| Crystal | Space group | Functional | Result |
|---|---|---|---|
| Ca2Pd4AgSb3 | P-4m2, tetragonal | r2SCAN | unscreened free-carrier plasma energy ħω_p 4.18 eV; minimum unscreened plasma energy over polarizations 3.35 eV; energy of the lowest-lying plasmon 12.37 eV; −Re(ε)/Im(ε) at a wavelength of 633 nm 0.56; solar absorptance of an opaque sample 43 %; T_vis of a 10 nm film 47 % |
| La2YGaC | P4/mmm, tetragonal | r2SCAN | unscreened free-carrier plasma energy ħω_p 1.72 eV; minimum unscreened plasma energy over polarizations 1.66 eV; energy of the lowest-lying plasmon 7.67 eV; solar absorptance of an opaque sample 50 %; T_vis of a 10 nm film 27 %; hyperbolic bandwidth 0.00 eV |
| Au5Zn6 | Immm, orthorhombic | r2SCAN | unscreened free-carrier plasma energy ħω_p 7.17 eV; minimum unscreened plasma energy over polarizations 6.90 eV; −Re(ε)/Im(ε) at a wavelength of 633 nm 1.4; solar absorptance of an opaque sample 21 %; T_vis of a 10 nm film 30 %; hyperbolic bandwidth 0.00 eV |
| YRhIrIn | F-43m, cubic | r2SCAN | unscreened free-carrier plasma energy ħω_p 3.07 eV; energy of the lowest-lying plasmon 13.01 eV; −Re(ε)/Im(ε) at a wavelength of 633 nm 0.21; solar absorptance of an opaque sample 41 %; T_vis of a 10 nm film 33 %; mean ε2 over 800–2500 nm (interband only, no Drude term) 50 |